We ran r2SCAN+rVV10 with HSE06 band edges on hexagonal NbSe2(0001)/monoclinic MnPS3(001) (remark: this method failed a lab check: a barrier's change between two metals on one substrate) and found that its barrier height ΦBn is 1.71 eV and its barrier height ΦBp is 1.28 eV.
When cubic YMg(110)/orthorhombic La2TiO5(010) is calculated with r2SCAN+rVV10 with HSE06 band edges (remark: this method failed a lab check: a barrier's change between two metals on one substrate), the barrier height ΦBn is 0.744 eV and the barrier height ΦBp is 4.35 eV.